According to PBE+D3(BJ), Al₄Te₂SeS (P3m1, trigonal) has an electron effective mass of 0.46 m_e. At the EAM (force field) level, 4H-Ag (applied [0001]–[11-20] shear of +4.5%) shows an energy relative to the unstrained structure of 2.509 meV atom⁻¹ and a shear stress component of 1.025 GPa.